First-principles data

We ran r2SCAN on palladium incorporated on the magnesium sublattice in cubic Mg1 Se4 Zn3 (P-43m, no. 215) (chemically ordered alloy) (remark: this charge state isn't settled) and found that its Bader charge of the Pd atom (defect charge +1) is 0.36 e. When palladium incorporated on the aluminum sublattice in tetragonal Al2 As1 Sb1 (P-4m2, no. 115) (chemically ordered alloy) is calculated with r²SCAN+rVV10 (remark: this charge state isn't settled), the Bader charge of the Pd atom (defect charge -1) is -0.32 e.